Computed values

When amorphous H50B20N18C12 at 1.810 g/cm³ is calculated with r2SCAN with HSE06's shift (remark: a learned potential made the glass; this method failed a lab check: refractive index), the refractive index at 633 nm is 1.897.

When Si0.67La0.19Al0.14O1.12N0.48 glass is calculated with r2SCAN with HSE06's shift (remark: a learned potential made the glass), the refractive index at 633 nm is 1.808.

We ran r2SCAN with HSE06's shift on amorphous Si43N40H10O7 at 2.879 g/cm³ (remark: a learned potential made the glass; this method failed a lab check: refractive index) and found that its refractive index at 633 nm is 2.273.

We ran r2SCAN with HSE06's shift on N28Si72 glass (density 2.273 g/cm³) (remark: a learned potential made the glass; this method failed a lab check: refractive index) and found that its refractive index at 633 nm is 3.485.

We ran r2SCAN with HSE06's shift on amorphous Si54Al26La20 oxide (remark: a learned potential made the glass) and found that its refractive index at 633 nm is 1.644.

We ran r2SCAN with HSE06's shift on ZnO–HfO2–SnO2–In2O3 glass (48.5 mol% ZnO, 24.7 mol% HfO2, 23.7 mol% SnO2, 3.1 mol% In2O3) (remark: a learned potential made the glass) and found that its refractive index at 633 nm is 2.059.

When C65B26N9 glass (density 3.010 g/cm³) is calculated with r2SCAN with HSE06's shift (remark: a learned potential made the glass; this method failed a lab check: refractive index), the refractive index at 633 nm is 2.969.

When B48H46N6 glass (density 1.757 g/cm³) is calculated with r2SCAN with HSE06's shift (remark: a learned potential made the glass; this method failed a lab check: refractive index), the refractive index at 633 nm is 2.261.

We ran r2SCAN with HSE06's shift on amorphous H50C40O5Si5 at 1.916 g/cm³ (remark: a learned potential made the glass; this method failed a lab check: refractive index) and found that its refractive index at 633 nm is 1.906.

When Si0.4C0.1N0.5 glass (density 3.084 g/cm³) is calculated with r2SCAN with HSE06's shift (remark: a learned potential made the glass; this method failed a lab check: refractive index), the refractive index at 633 nm is 2.145.

When H46B35Si10O9 glass (density 1.782 g/cm³) is calculated with r2SCAN with HSE06's shift (remark: a learned potential made the glass; this method failed a lab check: refractive index), the refractive index at 633 nm is 2.257.

We ran r2SCAN with HSE06's shift on amorphous H42C23Si20N15 at 2.481 g/cm³ (remark: a learned potential made the glass; this method failed a lab check: refractive index) and found that its refractive index at 633 nm is 2.099.

When B55C28N17 glass (density 2.530 g/cm³) is calculated with r2SCAN with HSE06's shift (remark: a learned potential made the glass; this method failed a lab check: refractive index), the refractive index at 633 nm is 2.708.

We ran r2SCAN with HSE06's shift on ZnO–GeO2–In2O3 glass (76.3 mol% ZnO, 20.6 mol% GeO2, 3.1 mol% In2O3) (remark: a learned potential made the glass) and found that its refractive index at 633 nm is 1.966.

When Si43C40O9H8 glass (density 2.671 g/cm³) is calculated with r2SCAN with HSE06's shift (remark: a learned potential made the glass; this method failed a lab check: refractive index), the refractive index at 633 nm is 2.510.

When C90B5N5 glass (density 3.162 g/cm³) is calculated with r2SCAN with HSE06's shift (remark: a learned potential made the glass; this method failed a lab check: refractive index), the refractive index at 633 nm is 2.948.